GaY2Ag intermetallic (Fm-3m) by PBEsol → average DOS within approximately ±0.2 eV of the Fermi level 0.838 states/eV per atom, mean Fermi speed 2.416 10⁵ m/s, shear modulus (VRH average) 33.35 GPa, isotropic Young's modulus in the Voigt–Reuss–Hill (VRH) scheme 87.05 GPa, c11 106.2 GPa, c12 58.53 GPa
NbMo2 intermetallic (Cmcm) by HISS (remark: without LO-TO splitting) → highest phonon wavenumber at q = 0 (without LO–TO splitting) 280 1/cm
Rh2CdHg3 (Cmmm) by HSE06 (remark: without LO-TO splitting) → highest phonon wavenumber at q = 0 (without LO–TO splitting) 162 1/cm
scandium silver copper silicide (ScAgCuSi) (F-43m), on the lattice of ScAgCuAl by HSE06 → calculated band-gap energy 0.0 eV
InAl3P2As2 (R3m), at 6 GPa by LDA → average volume per atom 21 Å³/atom
Sr2Ge4Te5S (C2/m) by PBEsol (remark: doubtful) → hole effective mass mh* harmonically averaged over directions 0.143 mₑ
Ba2Zn2AsSbF2 (P4mm), -0.5% uniaxial strain along [100] by GAM (remark: without LO-TO splitting) → highest phonon wavenumber at q = 0 (without LO–TO splitting) 240 1/cm
Al6MoWCo4 intermetallic (I4/mmm) by r2SCAN → average volume per atom 13 Å³/atom
gold bismuth selenide (Au3BiSe4) (I-42m) by BEEF-vdW → average volume per atom 29 Å³/atom
RbCdBiBr3Cl3 (P1) by HSE06 (remark: doubtful) → hole effective mass mh* harmonically averaged over directions 4.788 mₑ
Hf2CB (I4_1/amd), on the lattice of Hf2CN by r2SCAN → calculated band-gap energy 0.0 eV
potassium indium scandium sulfide (K2InScS4) (P-3m1) by HSE06 → frequency of the lowest Γ-point optical mode (negative values denote imaginary frequencies) 48.40 1/cm
rhodium lithium silicide (Rh2LiSi2) (P4/mbm) by TM → average volume per atom 13 Å³/atom
cesium potassium copper fluoride (Cs2KCuF6) (Fm-3m) by GW (G0W0@HSE06) → calculated band-gap energy 6.6 eV
magnesium cadmium telluride (MgCd2Te3) (P-3m1) by PBEsol → c33 77.99 GPa, c44 27.05 GPa, Poisson's ratio (Voigt–Reuss–Hill average) 0.314, longitudinal acoustic velocity (polycrystalline average) 3.593 km/s, polycrystalline transverse sound velocity 1.871 km/s, Debye temperature from elastic constants 208.4 K
gold aluminum oxide (AuAlO2) (Pna2_1) by AM05 (remark: doubtful: it relaxed to a cell whose proportions differ from the given one's by over 8%) → enthalpy of formation -1.6 eV per atom